TiPbO4 [#109], neutral vacant titanium site, 24 atoms/cell by DFT-HSE06 (remark: doubtful: the cell's symmetry or starting geometry may have kept it from a lower structure) -> net spin magnetic moment per cell 4 μB